DFT results

Formula & Symmetry & System & Method & Remark & Result \\
\hline
orthorhombic Al$_4$Cu$_3$AgTi$_4$ & Amm2, no. 38 & V$_\text{Al}$[0] (next to 1 Ag, 2 Al, 3 Cu and 6 Ti), supercell of 36 atoms & r²SCAN & - & mean density of states in a window of roughly ±0.4 eV centred on E$_F$ 0.551 states/eV per atom; near-E$_F$ spin polarization 2.07 %; maximum atom-resolved spin moment 1.244 μ_B \\
tetragonal Ga$_2$MgSiN$_4$ & I$\bar{4}$2m, no. 121 & In$_\text{Ga}$, 1 out of 10 & r²SCAN & - & cell length a 4.565 angstrom; c 8.547 angstrom; doped-site bond distance d$_{avg}$, averaged over the 4 nearest neighbours 2.117 angstrom; change in average atomic volume 1.685 % \\
trigonal Pt$_2$ZrSe$_6$ & P$\bar{3}$m1, no. 164 & vanadium atom occupying a zirconium lattice site, 1 out of 4 & r²SCAN+D3(BJ) & - & substitution energy 2.48 eV \\
monoclinic ScBaNaSi$_2$O$_7$ & P2$_1$/m, no. 11 & - & HSE & - & enthalpy of formation -3.07 eV/atom \\
(11$\bar{2}$0) rhombohedral Nb$_3$TiC$_3$ surface & R3m, no. 160 & d$_{slab}$ = 6.2 Å & r²SCAN & - & mean nearest-neighbor separation 2.054 angstrom; vertical distance between the film's topmost and bottommost nuclei 4.669 angstrom; minimum nearest-neighbour distance 1.965 angstrom \\
hexagonal WV$_2$B$_6$ & P6/mmm, no. 191 & v$_\text{B}$[0], supercell of 27 atoms & OFR2 & - & mean density of states in a window of roughly ±0.4 eV centred on E$_F$ 0.389 states/eV per atom \\
SnGe4 & I41/a & In substituting for Sn, 1 in 6 & rev-vdW-DF2 & - & mean density of states in a window of roughly ±0.4 eV centred on E$_F$ 0.156 states/eV per atom \\
(001) tetragonal Pd$_4$Mn surface & I4/m, no. 87 & d$_{slab}$ = 5.9 Å & HSE & not the ground state; doubtful: it includes the strain energy of another functional's geometry & γ$_{surf}$ 1.49 J m-2 \\
tetragonal Ni$_2$PtMo & I$\bar{4}$m2, no. 119 & - & BEEF-vdW & - & mean density of states in a window of roughly ±0.2 eV centred on E$_F$ 0.808 states/eV per atom; mean Fermi speed 2.989 10⁵ m/s \\
(001) monoclinic Bi$_2$CaO$_4$ surface & C2/m, no. 12 & d$_{slab}$ = 12.2 Å & vdW-DF3-opt2 & doubtful: it includes the strain energy of another functional's geometry & γ$_{surf}$ 0.34 J m-2 \\
monoclinic ZnCd$_3$S$_4$ & Cc, no. 9 & V$_\text{S}$[0] (site 4 of 4), supercell of 32 atoms & r²SCAN & - & mean outward displacement of first-shell atoms from the defect site -0.444 angstrom; maximum host-atom displacement 0.597 angstrom \\
orthorhombic Al$_{12}$WNb$_2$Ti & Cmm2, no. 35 & V$_\text{Nb}$[0] (site 1 of 2), supercell of 48 atoms & HSE & - & mean density of states in a window of roughly ±0.4 eV centred on E$_F$ 0.178 states/eV per atom \\